* BaSrBi4O12 in No. 10: PBE0@PBE computed minimum direct band gap 3.527 eV
* In5GaTe4Se2, sheet, +3% biaxial strain in its plane: hybrid DFT (HSE06) computed minimum direct band gap 1.874 eV
* thallium(I) oxide (Tl2O), ultrathin sheet: HSE06@PBE computed minimum direct band gap 1.476 eV
* ordered Hf0.5Zr0.5O2 in No. 115, +1.6% (110) biaxial strain, out-of-plane dimension fixed: GW (G₀W₀@PBE) computed minimum direct band gap 5.900 eV
* ZrSnSe4 in No. 164, (0001) in-plane biaxial strain of +2%: GW (G₀W₀@PBE) computed minimum direct band gap 1.668 eV
* AsSbSTe2, ultrathin sheet, under an in-plane biaxial strain of +1%: PBE0@PBE computed minimum direct band gap 1.829 eV
* Sr2H2ClBr in No. 99, at a pressure of 4 GPa: HSE06@PBE computed minimum direct band gap 4.723 eV
* LiICl2 in No. 166, at a pressure of 3 GPa: HSE06@PBE computed minimum direct band gap 2.831 eV